With r2SCAN meta-GGA, we obtain for Sb migration by the interstitial mechanism in rhombohedral LaAlO3 [R-3c] (path: the lowest for long-range travel, charge +3) (remark: rough, as the host's stress is far from linear; a rival form or path lies close; an unconfirmed saddle; not checked against measurements) a migration energy E$_m$ at ΔV/V$_0$ = -1.5% (hydrostatic) of 1.893 eV, a migration energy E$_m$ at ΔV/V$_0$ = +1.5% (hydrostatic) of 1.678 eV and an activation energy for migration under +2% biaxial strain in the (001) plane of 1.510 eV.
Calculations on diffusion of interstitial Fe in HfSiO$_4$ [I4$_1$/amd, No. 141] (path: the lowest for long-range travel along one line, charge 0) with r2SCAN meta-GGA (remark: the supercell may bias an open shell's anisotropy; a doubtful electronic state; not checked against measurements) yield a migration energy E$_m$ at ΔV/V$_0$ = -1.5% (hydrostatic) of 0.462 eV, a migration energy E$_m$ at ΔV/V$_0$ = +1.5% (hydrostatic) of 0.402 eV, an activation energy for migration under +2% biaxial strain in the (001) plane of 0.336 eV, an E$_m$ under [100] uniaxial stress at -1% strain (most favourable orientation) of 0.454 eV and an E$_m$ under [100] uniaxial stress at +1% strain (most favourable orientation) of 0.418 eV.
Calculations on diffusion of the Mo$_{Au}$-Va$_{Au}$ complex in face-centered cubic Au (path: the lowest for long-range travel) with DFT (PBEsol) (remark: this method missed its lab check) yield a migration energy E$_m$ at ΔV/V$_0$ = -1.5% (hydrostatic) of 1.623 eV, a migration energy E$_m$ at ΔV/V$_0$ = +1.5% (hydrostatic) of 1.498 eV, an E$_m$ at +2% biaxial (111) in-plane strain, most favourable orientation of 1.511 eV, an E$_m$ under [100] uniaxial stress at -1% strain (most favourable orientation) of 1.534 eV and an E$_m$ under [100] uniaxial stress at +1% strain (most favourable orientation) of 1.494 eV.